First-principles data

| formula | symmetry | system | measured | theory | remark | result |
|---|---|---|---|---|---|---|
| MoPtPd | - | (110) thin film, ≈11-Å-thick layer, indices in the ordered crystal's lattice basis | - | r²SCAN | - | vacuum work function 5.16 eV |
| Ge₃C | - | (112̄0) thin film, parent-cubic {110} orientation, thickness of about 7 Å, with replacement of the outermost germanium by silicon | - | GGA-PBEsol | - | vacuum work function 4.64 eV |
| trigonal UBi₂O₆(112̄0) slab | P3̄m1 | 5.8 Å thick film | - | HSE | - | conduction band minimum below the vacuum level 2.93 eV |
| Sr2Ir2GaSi | P4mm | neutral Ar interstitial, 24-atom cell | - | r²SCAN | - | density of states N(E) averaged over approximately E_F ± 0.4 eV 0.435 states/eV per atom |
| monoclinic Cu₂CdGeS₃Te | Cm | Mn on the Cu site (Mn_Cu), 1/8 substitution | - | r²SCAN+rVV10 | doubtful: the moment doesn't fit the electron count, so bands are partly filled on this k-mesh | net spin magnetic moment per cell 4.201 μ_B; max. atomic spin moment m_s 4.179 μ_B |
| trigonal Ir₂RhCo₃(112̄0) slab | P3m1 | 6.6 Å thick film | - | HSE | - | density of states N(E) averaged over approximately E_F ± 0.2 eV 0.385 states/eV per atom; spin polarization around the Fermi energy 5.28 %; max. atomic spin moment m_s 2.330 μ_B |
| trigonal Cs₃RbNa₂As₂ | P3m1 | - | - | WC | doubtful: it includes the strain energy of another functional's geometry | enthalpy of mixing ΔH_mix from the P63/mmc end members Rb₂NaAs and Cs₂NaAs 2.510 meV/atom |
| cubic Fe₁₁Si₅ | Pm3̄m | Cu on the Fe site (Cu_Fe) (next to 3 Fe and 5 Si), 1/22 substitution | - | PET-OMat-S (machine-learned potential) | - | ΔE_sub 1.00 eV |
| cubic RhAl | P2₁3 | - | - | DFT-LDA | - | theoretical electronic band gap 0.00 eV |
| tetragonal LaRuCoB₂ | I4̄m2 | - | - | GGA-PBEsol | - | K_0 133 GPa |
| monoclinic Li₂AgVS₃Se | Cm | - | - | r²SCAN | doubtful | directionally averaged hole effective mass (harmonic mean) 1.385 m_e |
| MgAgBi | F-43m | (110) surface, 21.1 Å film | - | HSE | - | density of states N(E) averaged over approximately E_F ± 0.2 eV 0.134 states/eV per atom |
| tetragonal BaZn₃Ga(100) slab | I4mm | 9.0 Å thick film | - | HSE | - | vacuum work function 3.39 eV |
| orthorhombic Ti₅Si | Cmmm | - | - | vdW-DF-cx | - | density of states N(E) averaged over approximately E_F ± 0.2 eV 1.181 states/eV per atom |
| β-PbO | Pbcm | - | band gap 2.8 eV (massicot (β), approximate value) | DFT-LDA | - | theoretical largest energy gap near the Fermi level 1.963 eV; theoretical E_LUMO − E_HOMO 1.963 eV |
| tetragonal RuPt₂Ni₂Al₅ | P4mm | - | - | AM05 | - | density of states N(E) averaged over approximately E_F ± 0.4 eV 0.394 states/eV per atom |